{"formula": "Ga₂BaH₂", "sg": "P3̄m1, trigonal", "case": "+3% uniaxial deformation along [0001]", "xc": "DFT-PBEsol", "density of states within about 0.2 eV of the Fermi energy [states/eV per atom]": 0.069, "strain energy per atom [meV per atom]": 1.903, "uniaxial tensile stress (negative in compression) [GPa]": 1.440}
{"formula": "Hg2B2O5", "sg": "P-1", "case": "on the lattice of Cd2B2O5", "xc": "DFT-PBE", "remark": "doubtful", "reciprocal of the direction-averaged inverse hole effective mass [m₀]": 2.347}